compound & symmetry & case & theory & remark & result \\
\hline
rutile GeO2 & P42/mnm & electrons & HSE06 with spin–orbit coupling & - & thermopower S with 1e+18 carriers/cm³ at 900 K -472 μV/K; thermopower S with 1e+19 carriers/cm³ at 900 K -277 μV/K; thermopower S with 1e+20 carriers/cm³ at 900 K -110 μV/K \\
Ge(SeO3)2 & P21/c & - & r²SCAN & - & position of the strongest infrared absorption band 685 1/cm; integrated intensity of the strongest infrared absorption band 1544 km/mol; sum of infrared (IR) band intensities 6058 km/mol; highest longitudinal-optic (LO) polar mode frequency 850 1/cm \\
rhombohedral Ag1 Au1 F2 & R$\bar{3}$m, #166 & - & r²SCAN & has imaginary modes & frequency of the most unstable phonon mode -14 1/cm \\
cubic Ca1 H6 Ir1 Na1 & F$\bar{4}$3m, #216 & - & r²SCAN & signs depend on the cell's orientation & linear electro-optic coefficient r$_{41}$ 3.29 pm/V \\
monoclinic Ag4 Cd1 Ge2 S7 & Cc, #9 & electrons & HSE06 with spin–orbit coupling & - & thermopower S with 1e+18 carriers/cm³ at room temperature -286 μV/K; thermopower S with 1e+19 carriers/cm³ at room temperature -116 μV/K; thermopower S with 1e+20 carriers/cm³ at room temperature -31 μV/K \\
orthorhombic Dy3 O7 Ta1 & C222$_{1}$, #20 & - & r²SCAN & - & u$_{rms}$(O) along a at 298 K 0.100 Å; rms displacement u$_{rms}$ of O along [010] at T = 298 K 0.084 Å; O c-axis RMS displacement at 298 K 0.079 Å \\
Ca2NF & Fd-3m & - & r²SCAN & - & r2SCAN band gap at room temperature 1.59 eV \\
hexagonal diamond Si & P63/mmc & electrons & r²SCAN with spin–orbit coupling & The undoped crystal's own electrons and holes change the coefficient by 10 μV/K or more up to 10¹⁸ per cm³ at 600 K and up to 10¹⁹ at 900 K, and the second set's often at heavier doping and lower temperature too. Those values hang on the gap, and on giving electrons and holes the same relaxation time. r2SCAN usually makes a gap too narrow. HSE06 gives these bands a gap of 0.95 eV & thermopower S with 1e+18 carriers/cm³ at 900 K -252 μV/K; thermopower S with 1e+19 carriers/cm³ at 900 K -445 μV/K; thermopower S with 1e+20 carriers/cm³ at 900 K -290 μV/K; thermopower S with 1e+21 carriers/cm³ at 900 K -132 μV/K \\
monoclinic Co1 O5 Ru1 Sr1 & C2/c, #15 & - & r²SCAN+U & without LO-TO splitting & ω$_{max}$(Γ) 794 1/cm \\
alpha-yttrium sulfide fluoride & - & - & r²SCAN with spin–orbit coupling & - & S (undoped, τ ∝ 1/DOS, 900 K) -952 μV/K \\
BaSrAg2S2F2 & P4mm & - & r²SCAN & signs depend on the cell's orientation & ionic Pockels coefficient r33 -1.13 pm/V; ionic Pockels coefficient r13 0.68 pm/V; ionic Pockels coefficient r51 -0.97 pm/V \\
cubic cesium trichlorostannate & Pm$\bar{3}$m, #221 & - & r²SCAN with spin–orbit coupling & The undoped crystal's own electrons and holes change the coefficient by 10 μV/K or more up to 10¹⁸ per cm³ at 900 K, and the second set's often at heavier doping and lower temperature too. Those values hang on the gap, and on giving electrons and holes the same relaxation time. r2SCAN usually makes a gap too narrow. HSE06 gives these bands a gap of 0.81 eV & intrinsic carrier concentration at room temperature 7.2e+13 per cm³; intrinsic carrier concentration at 600 K 3e+16 per cm³; intrinsic carrier concentration at 900 K 3.3e+17 per cm³ \\
monoclinic copper germanium sulphide & - & holes & HSE06 with spin–orbit coupling & - & thermopower S with 1e+18 carriers/cm³ at room temperature 526 μV/K; thermopower S with 1e+19 carriers/cm³ at room temperature 331 μV/K; thermopower S with 1e+20 carriers/cm³ at room temperature 159 μV/K; thermopower S with 1e+21 carriers/cm³ at room temperature 64 μV/K \\
orthorhombic N1 Ti1 Zr1 & Pmmn, #59 & - & r²SCAN & - & Zr phonon band center 159 1/cm; Ti phonon band center 272 1/cm; N phonon band center 512 1/cm \\
triclinic Ge1 Li2 O4 Rb2 & P$\bar{1}$, #2 & - & r²SCAN & without LO-TO splitting & ω$_{max}$(Γ) 766 1/cm \\
P4ON6 & Pnnm & electrons & r²SCAN with spin–orbit coupling & - & thermopower S with 1e+18 carriers/cm³ at 600 K -643 μV/K; thermopower S with 1e+19 carriers/cm³ at 600 K -445 μV/K; thermopower S with 1e+20 carriers/cm³ at 600 K -250 μV/K; thermopower S with 1e+21 carriers/cm³ at 600 K -86 μV/K \\
monoclinic manganese(II) metaphosphate & C2/c, #15 & - & r²SCAN+U and HSE06 & - & total (electronic + ionic) dielectric constant 6.2 \\
huntite-type erbium aluminium borate & - & holes & HSE & The holes are so heavy that they may hop rather than move in bands, which the calculation assumes & thermopower S with 1e+18 carriers/cm³ at 600 K 932 μV/K; thermopower S with 1e+19 carriers/cm³ at 600 K 734 μV/K; thermopower S with 1e+20 carriers/cm³ at 600 K 536 μV/K; thermopower S with 1e+21 carriers/cm³ at 600 K 341 μV/K \\
monoclinic Ag2 Ge1 S3 & Cc, #9 & electrons & HSE06 with spin–orbit coupling & - & thermopower S with 1e+18 carriers/cm³ at 600 K -379 μV/K; thermopower S with 1e+19 carriers/cm³ at 600 K -192 μV/K; thermopower S with 1e+20 carriers/cm³ at 600 K -64 μV/K \\
Dy3GaO6 & Cmc21 & at 600 K & r²SCAN & - & a-axis κ$_{ph}$ within one 100 nm crystallite 2.2 W/m-K; lattice thermal conductivity along the b axis within a single 100 nm grain 2.0 W/m-K; lattice contribution to the thermal conductivity along c within one grain of size 100 nm 2.7 W/m-K \\
monoclinic Ag2 Ba3 Te4 & C2/m, #12 & - & r²SCAN with spin–orbit coupling & - & intrinsic Seebeck coefficient at 900 K -214 μV/K \\
hexagonal Al1 Cu3 & P6$_{3}$/mmc, #194 & - & r²SCAN & - & λ$_{ep}$ 0.27; partial λ of the lowest three phonon branches relative to λ$_{tot}$ 28 %; SC transition temperature (Tc) 0.00 K; T$_{c}$ (anisotropic) 0.00 K; electronic heat capacity coefficient renormalised by electron-phonon coupling 3.7 mJ/(K² mol of formula units); N_↑(E$_{F}$) + N_↓(E$_{F}$) 0.31 per eV per atom \\
rhombohedral Mn3 O6 W1 & R$\bar{3}$, #148 & - & r²SCAN+U & - & Mn root mean square displacement (1D RMSD) at 298 K 0.086 Å; W root mean square displacement (1D RMSD) at 298 K 0.071 Å; O root mean square displacement (1D RMSD) at 298 K 0.091 Å \\
tetragonal Bi2 F2 O1 Sr2 Ti2 & I4/mmm, #139 & - & r²SCAN & - & Sr root mean square displacement (1D RMSD) at 0 K 0.043 Å; Bi root mean square displacement (1D RMSD) at 0 K 0.033 Å; Ti root mean square displacement (1D RMSD) at 0 K 0.045 Å; O root mean square displacement (1D RMSD) at 0 K 0.056 Å; F root mean square displacement (1D RMSD) at 0 K 0.063 Å \\